* CaAu3 (Pmmn): r2SCAN meta-GGA ⟨V_Bader⟩(Ca) 11.9 Å^3, ⟨V_Bader⟩(Au) 22.3 Å^3
* SrAcOsO6 (P-31c): r2SCAN meta-GGA Curie temperature TC 212 K, magnetic ordering temperature in the mean-field approximation 269 K, paramagnetic Curie temperature θp 269 K, magnon band width 193 meV
* MnNi3Mg3O8 (R-3m): r2SCAN+U pressure coefficient of the band gap dE_g/dP -5.0 meV/GPa, theoretical band-gap deformation potential dE_g/d ln V 0.84 eV, theoretical derivative of the smallest direct gap with respect to ln V 0.94 eV, volume dependence of the magnetic moment, ∂ln m/∂ln V 0.14, bulk modulus B 167 GPa
* AuCuS4 (P2/c): r2SCAN meta-GGA effective mass mn* for electrons 7° away from the c axis 0.25 m_e, electron effective mass m* along a direction tilted 7° from the reciprocal axis a* 0.64 m_e, electron m* (∥ b) 0.80 m_e
* NpYTl2Cl8 (P2/m): r2SCAN+U opposite-spin valence band edge below the VBM 1.23 eV, conduction band edge splitting ΔEc between spin channels 0.27 eV
* Al2Bi5O12 (C2/m): r2SCAN meta-GGA average volume per atom 13.2 Å^3/atom
* Ni2Eu (Fd-3m): r2SCAN meta-GGA local magnetic moment on Eu 6.81 μ_B, local magnetic moment on Ni -0.29 μ_B
* CoY2Si (P21/m): r2SCAN meta-GGA unscreened plasma frequency 1.87 eV, √⟨v_F²⟩ 2.45 ×10⁵ m/s, resistivity–mean free path product (ρλ) 35.7 ×10⁻¹⁶ Ω m², ωp,min 1.36 eV, Drude plasma energy (maximum over directions) 2.26 eV, ρλ along the most favorable axis 25.4 ×10⁻¹⁶ Ω m²